First-principles data

r2SCAN+rVV10 predicts that monoclinic CsAlP2Se2S5 (C2) has an Al quadrupolar coupling magnitude of 3.22 MHz, a highest NQR transition frequency for Al of 0.949 MHz, an EFG tensor eigenvalue V_zz for P of 3.29 ×10²¹ V/m², an EFG asymmetry parameter η at the P site of 0.25, an EFG tensor eigenvalue V_zz for Se of 46.9 ×10²¹ V/m² and an EFG asymmetry parameter η at the Se site of 0.38.

DFT-r2SCAN gives orthorhombic CuScGeSe3 (Cmcm) a Sc quadrupolar coupling magnitude of 6.68 MHz, a highest NQR transition frequency for Sc of 1.39 MHz, an EFG tensor eigenvalue V_zz for Ge of -0.75 ×10²¹ V/m², an EFG asymmetry parameter η at the Ge site of 0.81, a Ge quadrupolar coupling magnitude of 3.56 MHz and a highest NQR transition frequency for Ge of 0.560 MHz.